{"compound": "amorphous (SiO2)0.684(B2O3)0.316", "method": "r²SCAN with HSE06's shift", "remark": "a learned potential made the glass", "theoretical Tauc optical gap [eV]": 8.29, "refractive index (633 nm)": 1.463}